DFT results

r2SCAN meta-GGA gives Zr21S8 in I4/m, No. 87 a shear modulus of 58 GPa and an elastic modulus of 150 GPa.
r2SCANh gives Mo11CoSi24 in P1, No. 1 an E_f of -0.41 eV/atom.